Q: What does r²SCAN give for a neutral Ga interstitial in Li₂GaAlGe₂ in R3m (24-atom cell, chemical potentials of the pure elements) (remark: doubtful: it includes the strain energy of another functional's geometry)?
A: The formation energy is 1.79 eV.

Q: What does HSE give for a neutral W-site vacancy in a sheet of WS₂ (supercell size: 36 atoms)?
A: The calculated HOMO-LUMO gap is 0.798 eV.

Q: What does PBE0 give for HfZrBr₆Cl₂ in P1?
A: The calculated energy band gap is 4.72 eV.

Task: estimate the DFT-LDA result for the (100) surface of laurionite-type HPbOBr (film 7.3 angstroms in thickness).
Answer: electron affinity (EA) 4.02 eV